Simulation summary

Task: estimate the r²SCAN+rVV10 result for a short-circuited WSi2(110)/wurtzite AlN(0001)/WSi2(110) capacitor (8 cation planes thick, tetragonal WSi2 strained to fit the film, abrupt single-domain model, at the interface that the polarization points toward) (remark: not checked against measurements; an electrode reconstructed).
Answer: areal density of contacts between aluminum in the film and silicon in the electrode 8.0 per nm², closest Al(film)···Si(electrode) contact 2.51 angstrom, avg. contact length, film Al to electrode Si 2.69 angstrom, areal density of contacts between aluminum in the film and tungsten in the electrode 10.7 per nm², closest Al(film)···W(electrode) contact 2.68 angstrom and avg. contact length, film Al to electrode W 3.01 angstrom

Q: What does r²SCAN+rVV10 give for (0001)-oriented wurtzite Al0.67Sc0.33N between short-circuited silicon-terminated CoSi2(111) electrodes (8 cation planes thick, ordered alloy with zigzag chains of the rarer cation, fluorite-type CoSi2 strained to fit the film, abrupt single-domain model, at the interface that the polarization points toward) (remark: not checked against measurements; an electrode reconstructed)?
A: The areal density of contacts between aluminum in the film and silicon in the electrode is 7.2 per nm², the closest Al(film)···Si(electrode) contact is 2.64 angstrom, the avg. contact length, film Al to electrode Si is 2.67 angstrom, the areal density of contacts between scandium in the film and silicon in the electrode is 9.6 per nm², the closest Sc(film)···Si(electrode) contact is 2.71 angstrom and the avg. contact length, film Sc to electrode Si is 3.05 angstrom.

Q: What does r²SCAN+rVV10 give for a short-circuited CoSi2(110)/wurtzite AlN(0001)/CoSi2(110) capacitor (8 cation planes thick, fluorite-type CoSi2 strained to fit the film, abrupt single-domain model, at the interface that the polarization points toward) (remark: not checked against measurements)?
A: The areal density of contacts between aluminum in the film and silicon in the electrode is 7.2 per nm², the closest Al(film)···Si(electrode) contact is 2.50 angstrom, the avg. contact length, film Al to electrode Si is 2.55 angstrom, the areal density of contacts between aluminum in the film and cobalt in the electrode is 7.2 per nm², the closest Al(film)···Co(electrode) contact is 2.57 angstrom and the avg. contact length, film Al to electrode Co is 2.70 angstrom.

Q: What does r²SCAN+rVV10 give for a shorted capacitor of wurtzite AlN (0001) between Si-ended NiSi2(001) electrodes (8 cation planes thick, fluorite-type NiSi2 strained to fit the film, abrupt single-domain model, at the interface that the polarization points toward) (remark: not checked against measurements; an electrode reconstructed)?
A: The areal density of contacts between aluminum in the film and silicon in the electrode is 12.0 per nm², the closest Al(film)···Si(electrode) contact is 2.50 angstrom and the avg. contact length, film Al to electrode Si is 2.57 angstrom.